near-interfacial V_O defect with one F atom added, a-HfO2 on a-InGa3Zn2O8, distance from interface 1 into the amorphous HfO2: 5.8 Å / HSE06 (remark: one site in one model; a lower structure may be missing; not checked against measurements) / binding energy (positive if bound) relative to interstitial F 4.0 Å into the amorphous HfO2, Fermi level at the VBM of amorphous InGa3Zn2O8: 1.41 eV / energy to release F to an interstitial site 4.0 Å into amorphous HfO2, Fermi level at mid-gap of amorphous InGa3Zn2O8: 1.41 eV